the reaction BCl3* → BCl2* + Cl* on Mo(321)
functional: optB88-vdW//rev-vdW-DF2
remark: the same calculation in rev-vdW-DF2 missed its lab check; a reactant or product has no intact minimum
activation energy from the adsorbed reactant: 0.03 eV
TS energy vs. gas-phase reactant: -2.30 eV

reaction TaCp(CO)2* → Ta(CO)2* + (Cp)* on Al-terminated Al3Ta(110)
functional: r2SCAN+rVV10//rev-vdW-DF2
remark: the same calculation in rev-vdW-DF2 missed its lab check; a much lower path may exist; DFT didn't follow the whole path
activation energy from the adsorbed reactant: 2.18 eV

the reaction Al(CH3)3* → Al(CH3)2* + CH3* on Al/Ni-terminated NiAl(110) precovered with 4.3 CO per nm², 0.94 nm² cell
functional: optB88-vdW//rev-vdW-DF2
remark: the same calculation in rev-vdW-DF2 missed its lab check on clean surfaces' barriers
activation energy from the adsorbed reactant: 0.23 eV
TS energy vs. gas-phase reactant: -0.78 eV
change in transition-state energy from the clean surface, with both energies relative to the gas: -0.05 eV

*CH$_2$CCHC → *CHCCHC + *H over Ru(10-15)
functional: RPBE//rev-vdW-DF2
activation energy from the adsorbed reactant: 0.99 eV

the reaction SiFI* → SiI* + F* on Ni/Si-terminated NiSi(111)
functional: optB88-vdW//rev-vdW-DF2
remark: the same calculation in rev-vdW-DF2 missed its lab check; the surface itself rearranges; an adsorbate has partly split
activation energy from the adsorbed reactant: 0.82 eV

HF* → F* + H* on O-precovered Rh(111) (11.9 O/nm²), supercell area of 1.01 nm²
functional: RPBE//rev-vdW-DF2
activation energy from the adsorbed reactant: 1.35 eV
reverse E$_a$ relative to isolated adsorbed products: 0.51 eV
TS energy vs. gas-phase reactant: 1.34 eV
change in transition-state energy from the clean surface, with both energies relative to the gas: 0.58 eV

the reaction CpH* → (Cp)* + H* on Si-terminated CoSi2(111)
functional: r2SCAN+rVV10//rev-vdW-DF2
remark: the same calculation in rev-vdW-DF2 missed its lab check
activation energy from the adsorbed reactant: 1.16 eV
TS energy vs. gas-phase reactant: -0.24 eV

H–N bond scission in adsorbed NH to give adatoms on Ir(111) precovered with NH at 5.8 nm⁻², supercell area of 1.03 nm²
functional: optB88-vdW//rev-vdW-DF2
remark: the same calculation in rev-vdW-DF2 missed its lab check on clean surfaces' barriers; the layer rearranges into a higher form than its reference, and a lower one may exist
activation energy from the adsorbed reactant: 0.99 eV
reverse E$_a$ relative to isolated adsorbed products: 0.97 eV
change in transition-state energy from the clean surface, with both energies relative to the gas: 0.64 eV

WO(C$_2$H$_5$)Cl$_3$* → WOCl$_3$* + C$_2$H$_5$* on W(110)
functional: r2SCAN+rVV10//rev-vdW-DF2
remark: the same calculation in rev-vdW-DF2 missed its lab check; a lower path, on which other bonds change too, may exist; only an estimate, as no saddle converged
activation energy from the adsorbed reactant: 1.18 eV

reaction Hf(Cp)* → Hf* + (Cp)* on Hf/N-terminated HfN(100)
functional: optB88-vdW//rev-vdW-DF2
remark: the same calculation in rev-vdW-DF2 missed its lab check; the program warned about an electronic state; the saddle has no imaginary mode on a rigid slab; close to its periodic image, so may depend on the cell's size; a much lower path may exist
activation energy from the adsorbed reactant: 1.51 eV

RuCl(CO)(ads) → RuCl(ads) + CO(ads) on RuAl(100) with Al termination
functional: rev-vdW-DF2
remark: this method missed its lab check
activation energy from the adsorbed reactant: 1.60 eV

reaction cyclo[CH(SiCl)CHCHCHCH]* → (Cp)* + SiCl* on Si-terminated Mo$_3$Si(110)
functional: r2SCAN+rVV10//rev-vdW-DF2
remark: the same calculation in rev-vdW-DF2 missed its lab check; the barrier may be far too high, as the path may not begin at the reactant's lowest pose
activation energy from the adsorbed reactant: 0.81 eV

reaction Mo((CH3)3CN)2(N(CH3)2)2* → Mo((CH3)3CN)2(N(CH3)2)* + N(CH3)2* on Si-terminated tetragonal MoSi2(112)
functional: optB88-vdW//rev-vdW-DF2
remark: the same calculation in rev-vdW-DF2 missed its lab check; the saddle has no imaginary mode on a rigid slab; the barrier may be too low, as DFT didn't follow the whole path
activation energy from the adsorbed reactant: 0.30 eV
TS energy vs. gas-phase reactant: -2.95 eV

reaction Ta(HN(CH3)2)(N(CH3)2)2(NH2)* → Ta(N(CH3)2)2(NH2)* + HN(CH3)2* on N-terminated ε-TaN(10-11)
functional: r2SCAN+rVV10//rev-vdW-DF2
remark: the same calculation in rev-vdW-DF2 missed its lab check
activation energy from the adsorbed reactant: 0.48 eV

reaction Ti(CH3)Cp2* → Ti(CH3)(Cp)* + (Cp)* on Si-terminated C54-TiSi2(111)
functional: r2SCAN+rVV10//rev-vdW-DF2
remark: the same calculation in rev-vdW-DF2 missed its lab check; a much lower path may exist; DFT didn't follow the whole path
activation energy from the adsorbed reactant: 1.46 eV

the reaction Mo((CH3)3CN)2(HN(CH3)2)(N(CH3)2)N* → Mo((CH3)3CN)2(N(CH3)2)N* + HN(CH3)2* on Mo/N-terminated β-Mo2N(001)
functional: r2SCAN+rVV10//rev-vdW-DF2
remark: the same calculation in rev-vdW-DF2 missed its lab check; only an estimate, as no saddle converged; the top lies below the separated reactants or products
activation energy from the adsorbed reactant: -0.02 eV

RuH$_2$* dissociation to RuH* + H* over the Ru/Si-terminated CsCl-type RuSi(110) slab
functional: optB88-vdW//rev-vdW-DF2
remark: the same calculation in rev-vdW-DF2 missed its lab check
activation energy from the adsorbed reactant: 0.51 eV

surface step cyclo[C(CHCH$_3$)CHCHCHCH]* → cyclo[C(CHCH$_2$)CHCHCHCH]* + H* on the Ni-terminated δ-Ni$_2$Si(100) surface, axes b < a < c
functional: rev-vdW-DF2
remark: this method missed its lab check
activation energy from the adsorbed reactant: 0.73 eV
TS energy vs. gas-phase reactant: -1.97 eV

the reaction CCC* → C2* + C* on Si-terminated MnP-type RhSi(011) (axes b < a < c)
functional: r2SCAN+rVV10//rev-vdW-DF2
remark: the same calculation in rev-vdW-DF2 missed its lab check
activation energy from the adsorbed reactant: 2.40 eV

formation of cyclo[CH$_2$CH$_2$CH$_2$CHCH$_2$CH$_2$CHCH]* and H* from cyclo[CH$_2$CH$_2$CH$_2$CH$_2$CH$_2$CH$_2$CHCH]* on the Cu(111) facet
functional: rev-vdW-DF2
remark: this method missed its lab check
activation energy from the adsorbed reactant: 1.60 eV
TS energy vs. gas-phase reactant: 0.79 eV

the reaction CHCHCCHCH* → CHCHC* + C2H2* on Al-terminated θ-CuAl2(001)
functional: r2SCAN+rVV10//rev-vdW-DF2
remark: the same calculation in rev-vdW-DF2 missed its lab check; a much lower path may exist
activation energy from the adsorbed reactant: 1.45 eV

CH$_3$CH(C)NC(CH$_3$)NCH(CH)CH$_3$* → CH$_3$CH(CH)NC(CH$_3$)N* + CH$_3$CHC* on Co(0001)
functional: RPBE//rev-vdW-DF2
activation energy from the adsorbed reactant: 0.82 eV

dissociation of adsorbed CH$_2$CCHC into adsorbed CHCCHC and H on the Al/Ir-terminated IrAl(110) surface
functional: RPBE//rev-vdW-DF2
activation energy from the adsorbed reactant: 0.68 eV

elementary step CH$_2$CNH* + * → CH$_2$CN* + H* on TaSi$_2$(10-12) with Si termination
functional: optB88-vdW//rev-vdW-DF2
remark: the same calculation in rev-vdW-DF2 missed its lab check
activation energy from the adsorbed reactant: 1.24 eV
TS energy vs. gas-phase reactant: -1.17 eV